Calculated properties

Task: estimate the AM05 result for a neutral Cu monovacancy (VCu) in MoCuAl4 (#139) (vs. pure elements, 24 atoms/cell) (remark: doubtful: it includes the strain energy of another functional's geometry).
Answer: formation enthalpy 1.34 eV

Q: What does PBEsol give for the (10-10) YCuPb surface (#186) (3.9 Å thick film)?
A: The γ_surf is 1.29 J/m^2.

Q: What does SevenNet-l3i5 (machine-learned potential) give for the (11-20) NiPtO3 surface (#148) (10.3 Å thick film) (remark: not the ground state)?
A: The γ_surf is 1.39 J/m^2.

Q: What does LDA give for La2Cr2C3 (#12)?
A: The N(E) within ~0.4 eV of E_F is 0.669 states/eV per atom.

Task: estimate the r²SCAN result for a neutral Lu-on-La antisite (LuLa) in LaLuAl2O6 (#44) (supercell size: 40 atoms).
Answer: computed largest gap near E_F 4.962 eV and computed HOMO-LUMO gap 4.962 eV

Task: estimate the r2SCAN+SOC result for the (100) surface of In2Te (Cmcm) (4.3 Å film).
Answer: E_vac − E_F 4.47 eV

Task: estimate the PET-MAD-S 1.6 (machine-learned potential) result for the (1 0 0) TaW5 surface (#12) (4.8 Å thick film).
Answer: γ_surf 4.41 J/m^2

Q: What does MACE-MPA-0 (machine-learned potential) give for FeCo3Pt4Ni6 (Pm)?
A: The shear sound speed (polycrystalline) is 2.674 km s⁻¹ and the θ_D^el is 380.7 K.

Task: estimate the HSE06 result for the (11-20) Ba2AgCu surface (#160) (4.6 Å thick film).
Answer: computed band gap 0.00 eV

Q: What does PBEsol give for a (11-20) surface slab of LiSn3BiTe5 (thickness t ≈ 9 Å (ordered-cell indices), Ge substitution at the outermost Sn sites)?
A: The electron affinity χ is 4.12 eV.

Q: What does rVV10 give for N substituting for Se (next to 2 Pd and 1 Sn) in PdSnSe4 (C2/m) (1 in 24)?
A: The total magnetization of the cell is 0.926 μB and the largest atomic spin magnetic moment is 0.565 μB.

Q: What does HSE06+D3 give for a two-dimensional (2D) nanosheet of magnesium telluride (#166) (layer count 1)?
A: The electron affinity χ is 2.76 eV.

Task: estimate the LDA result for Mg replacing Bi (MgBi) in Sc4ZrNi2Bi (#69) (substituted fraction x = 1/4) (remark: doubtful: it includes the strain energy of another functional's geometry).
Answer: substitution energy 2.32 eV

Q: What does r2SCAN-L give for As replacing Fe (AsFe) in FeAl6 (#63) (substituted fraction x = 1/4) (remark: doubtful: it includes the strain energy of another functional's geometry)?
A: The substitution energy is 3.07 eV.

Q: What does mBEEF give for Bi replacing Zr (BiZr) in ZrWMo2S8 (#156) (substituted fraction x = 1/4)?
A: The N(E) within ~0.4 eV of E_F is 0.120 states/eV per atom.

Q: What does HSE06 give for Sn replacing Ir (SnIr) in NaMgIrH6 (#216) (substituted fraction x = 1/4)?
A: The substitution energy is 7.15 eV.

Q: What does r²SCAN give for P replacing N (PN) (site 2 of 3) in ordered In0.4Ga0.6N (#119) (substituted fraction x = 1/25)?
A: The substitution energy is 1.31 eV.

Task: estimate the HSE06 result for Cd replacing Cr (CdCr) (site 1 of 4) in KCr3S5 (#12) (substituted fraction x = 1/12) (remark: not the ground state).
Answer: computed largest gap near E_F 1.017 eV, computed HOMO-LUMO gap 0.000 eV, total magnetization of the cell 32 μB and largest atomic spin magnetic moment 3.115 μB

Task: estimate the PET-OMat-S (machine-learned potential) result for a neutral P monovacancy (VP) (site 2 of 5) in Ga3Al3P5Sb (#8) (vs. pure elements, 36 atoms/cell).
Answer: formation enthalpy 3.63 eV

Task: estimate the HSE06+D3(BJ) result for a two-dimensional (2D) nanosheet of VPtSe4 (#12) (N = 2 layers) (remark: doubtful: this k-mesh is coarse for a metal).
Answer: ionisation energy 5.62 eV

Task: estimate the mTASK result for AgAuO3 (Cc).
Answer: electron effective mass 1.31 m0

Q: What does HSE06 give for a neutral Rh vacancy in Nb7Rh (R-3m) (32-atom cell, Nb-rich) (remark: doubtful: it includes the strain energy of another functional's geometry)?
A: The formation enthalpy is 2.98 eV.

Q: What does TASK give for the (1 1 0) caesium hexachloroosmate surface (#225) (10.8 Å thick film)?
A: The largest atomic spin magnetic moment is 1.715 μB.

Task: estimate the r²SCAN result for a neutral N interstitial in monoclinic V6C5 (C2/m) (33-atom cell).
Answer: N(E) within ~0.4 eV of E_F 0.507 states/eV per atom

Task: estimate the PBEsol result for HfTaFe4 (#216).
Answer: elastic stiffness c44 106.1 GPa, largest atomic spin magnetic moment 1.637 μB and ν_VRH 0.308

Task: estimate the LDA result for the (0 0 1) HgP2 surface (#96) (4.9 Å thick film) (remark: doubtful: it includes the strain energy of another functional's geometry).
Answer: γ_surf 0.57 J/m^2

Q: What does PBEsol give for FeCo3Ga4 (#123)?
A: The E_form is -0.29 eV/atom.

Task: estimate the PBEsol+SOC result for Ti3VN4 (#221).
Answer: N(E) within ~0.4 eV of E_F 0.562 states/eV per atom, largest atomic spin magnetic moment 0.642 μB and max. abs. orbital moment on a single atom 0.014 μB

Q: What does HISS give for MgSiPAs (#9)?
A: The computed smallest direct gap is 2.138 eV and the hole effective mass (harmonic mean over directions) is 0.321 m0.

Task: estimate the rVV10 result for ordered SnSe1.5Te0.5 (#31) (remark: doubtful: it relaxed to a cell whose proportions differ from the given one's by over 8%).
Answer: Hill-averaged shear modulus G_H 14.27 GPa, modulus of elasticity (Hill average) 37.96 GPa and ν_VRH 0.330

Q: What does rVV10 give for Cu replacing Co (CuCo) in MnCo2Al (#225) (substituted fraction x = 1/16)?
A: The N(E) within ~0.4 eV of E_F is 0.552 states/eV per atom, the DOS spin polarization near E_F is 56.44 %, the total magnetization of the cell is 33.97 μB and the largest atomic spin magnetic moment is 2.654 μB.

Q: What does HISS give for Zn substituting for In (9-fold site) in Ni2AgIn (P-6m2) (1 in 9)?
A: The N(E) within ~0.4 eV of E_F is 0.396 states/eV per atom.